- Al7Sb5As2 in R3m, +2% biaxial strain in the (0001) plane, other dimensions held: DFT-PBEsol reciprocal of the direction-averaged inverse hole effective mass 0.190 m0, strain energy 8.953 meV/atom, average in-plane normal stress (+ tensile, − compressive) 2.547 GPa
- NiPd7B4 in Cm, -0.8% uniaxial strain along [001]: PET-MAD-S 1.6 (machine-learned potential) V/N 12.3 A^3/atom
- BiScPb2O6 in Fm-3m, on the lattice of Pb2ScNbO6: DD-RSH-CAM theoretical direct gap Eg,dir 4.744 eV
- AlIr7 in I4/mmm: hybrid DFT (HSE06) V/N 14.0 A^3/atom
- MgAgSc2 in Cmcm: LAK (remark: doubtful: it includes the strain energy of another functional's geometry) formation energy per atom -0.09 eV atom⁻¹
- Mn4WTi in P-3m1: HSE03 electronic density of states near the Fermi level (within about 0.4 eV) 0.942 states/eV per atom
- ZnHg2PbTe4 in R3m: hybrid DFT (HSE06) mass per unit volume 6.754 g/cm³, mean distance to the closest neighbouring atom 2.821 Å, length of lattice vector a 4.570 Å, unit-cell edge length c 48.29 Å, mean distance between the Te site and its first-shell neighbors 2.851 Å
- C4H12Br4FeAs in F-43m, at 3 GPa: HSEsol net magnetic moment μ 0.23 μB/atom
- HgCdMg4S6 in P1: MN15-L theoretical band gap 2.84 eV
- G-phase Al12Mn: DFT-PBEsol reflectivity at 589 nm 74.73 %, RI at 589 nm 4.375, extinction coefficient at 589 nm 6.353, RI at 193 nm 0.329, extinction coefficient at 193 nm 2.378
- AgNaSe in Cmme, on the lattice of NaAgS: DFT (r2SCAN) average electron effective mass 0.30 m0
- NiLaSb2 in P4/nmm: DFT-PBEsol electronic density of states near the Fermi level (within about 0.2 eV) 0.651 states/eV per atom
- Bi2CdGa in Fm-3m: rMS-RPBEl (remark: doubtful) electronic density of states near the Fermi level (within about 0.2 eV) 0.469 states/eV per atom, mean Fermi speed 9.987 10⁵ m/s
- GaRh5P in P4/mmm: AM05 formation energy per atom -0.41 eV atom⁻¹
- PdIrScB2 in I-4m2: RPA@r²SCAN formation energy per atom -0.57 eV atom⁻¹
- NiCo2Mo3 in P-6m2, on the lattice of Mo3Ru2Ni: DFT (r2SCAN) mean distance to the closest neighbouring atom 2.672 Å, Co-site bond length averaged over the 12 nearest neighbours 2.716 Å
- alpha-PbO2-type germanium oxide: vdW-DF-cx average electron effective mass 0.21 m0
- Ti4Te5S in C2/m: DFT-PBEsol theoretical band gap 0.00 eV
- NiMn2O8 in P-3, spins up-up-down: r²SCAN+rVV10 net magnetic moment μ 0.06 μB/atom
- Ag2SiSe3 in P21/c: DFT-PBEsol formation energy per atom -0.23 eV atom⁻¹
- Al3N2Sb in Immm: SCAN (remark: doubtful: it includes the strain energy of another functional's geometry) formation energy per atom -0.34 eV atom⁻¹
- VMgF5 in C2/c, on the lattice of MgInF5: DFT (r2SCAN) maximum site-projected spin moment 1.869 μ_B
- RhCs3F6 in C2/m, -1% uniaxial strain along [010]: DFT (r2SCAN) V/N 21.3 A^3/atom
- M-fergusonite lutetium orthoniobate, +1% uniaxial strain along [010]: DFT-PBEsol V/N 11.8 A^3/atom